Computed values

At the r2SCAN level, orthorhombic Rh<sub>3</sub>B [Imm2, orthorhombic] shows a magnetic moment per atom of 0.21 μB per atom.

At the r2SCAN level, orthorhombic La<sub>2</sub>Co<sub>2</sub>GaC [Immm, orthorhombic] shows a magnetic moment per atom of 0.00 μB per atom.